Computed values

| formula | symmetry | system | method | result |
|---|---|---|---|---|
| AlN | P63mc | ordered alloy with B on 1 of 6 Al sites, wurtzite structure, neutral Al5BN6 cell of symmetry P31m, in shear on (10-10) along [-12-10], other stresses relaxed | RPBE | true shear stress at a shear strain of 1.4% 1.87 GPa; true shear stress at a shear strain of 3.5% 4.64 GPa; true shear stress at a shear strain of 7% 8.98 GPa; true shear stress at a shear strain of 10.5% 12.8 GPa; true shear stress at a shear strain of 14% 15.9 GPa; true shear stress at a shear strain of 17.5% 18.0 GPa |
| elemental silicon | Fd-3m | ordered alloy with Mg substituting for 1 of 16 Si atoms, Si15Mg (F-43m), uncharged cell, pure shear stress on (111) along [11-2], other stresses zero | PBEsol | true shear stress at a shear strain of 1.4% 0.38 GPa; true shear stress at a shear strain of 2.4% 0.66 GPa; true shear stress at a shear strain of 3% 0.80 GPa; true shear stress at a shear strain of 3.5% 0.93 GPa; true shear stress at a shear strain of 4.4% 1.15 GPa; true shear stress at a shear strain of 4.8% 1.25 GPa |